DFT results

With r²SCAN+rVV10 with HSE06 band edges, we obtain for 1L-MoTe2 supported on Ni(100) (remark: this method failed a lab check: a barrier's change between two contacts, against spectra) a Φ_Bn of 0.688 eV and a Φ_Bp of 0.688 eV.
With r²SCAN+rVV10 with HSE06 band edges, we obtain for Pm-3m LaPb3(111) on F-43m BAs(111)A, fit 2 (remark: this method failed a lab check: a barrier's change between two metals on one substrate) a Φ_Bn of 1.42 eV and a Φ_Bp of 0.336 eV.
Calculations on a P63/mmc Ti2AlN(10-10)/P42/mnm GeO2(100) stack with r²SCAN+rVV10 with HSE06 band edges (remark: this method failed a lab check: a barrier's change between two metals on one substrate) yield a Φ_Bn of -0.134 eV and a Φ_Bp of 3.88 eV.
Calculations on a R-3m Bi(01-12)/Pm-3m BaSnO3(100) stack with r²SCAN+rVV10 with HSE06 band edges (remark: this method failed a lab check: a barrier's change between two metals on one substrate) yield a Φ_Bn of 0.0931 eV and a Φ_Bp of 2.49 eV.
Calculations on R-3m Sb(0001) on P-3m1 MgI2(0001) with r²SCAN+rVV10 with HSE06 band edges (remark: this method failed a lab check: a barrier's change between two metals on one substrate) yield a Φ_Bn of 1.23 eV and a Φ_Bp of 2.91 eV.
Calculations on a Fm-3m Al(111)/R-3m B6O(0001) stack, fit 2 with r²SCAN+rVV10 with HSE06 band edges (remark: this method failed a lab check: a barrier's change between two metals on one substrate) yield a Φ_Bn of 0.0283 eV and a Φ_Bp of 2.78 eV.
Calculations on Pnma Ni3B(010) on Fd-3m C(111) with r²SCAN+rVV10 with HSE06 band edges (remark: this method failed a lab check: a barrier's change between two metals on one substrate) yield a Φ_Bn of 4.51 eV and a Φ_Bp of 0.792 eV.
With r²SCAN+rVV10 with HSE06 band edges, we obtain for a R-3m Sb(0001)/F-43m ZnS(111)A stack, fit 2 (remark: this method failed a lab check: a barrier's change between two metals on one substrate) a Φ_Bn of 2.09 eV and a Φ_Bp of 1.31 eV.
Calculations on a P63/mmc Ti(0001)/P63/mmc GaS(0001) stack with r²SCAN+rVV10 with HSE06 band edges (remark: this method failed a lab check: a barrier's change between two metals on one substrate) yield a Φ_Bn of 1.41 eV and a Φ_Bp of 0.870 eV.
With r²SCAN+rVV10 with HSE06 band edges, we obtain for a Fm-3m Al(110)/Pm-3m BaSnO3(110) stack, fit 4 (remark: this method failed a lab check: a barrier's change between two metals on one substrate) a Φ_Bn of -0.624 eV and a Φ_Bp of 3.21 eV.
With r²SCAN+rVV10 with HSE06 band edges, we obtain for Pt(001) on top of Nb2O5(100) (B-type pentoxide structure) a Φ_Bn of 0.760 eV.
Calculations on a Fm-3m Pt(110)/I4/mmm Sm2O2Te(103) stack with r²SCAN+rVV10 with HSE06 band edges (remark: this method failed a lab check: a barrier's change between two metals on one substrate; 4f levels left out) yield a Φ_Bn of 1.18 eV and a Φ_Bp of 0.849 eV.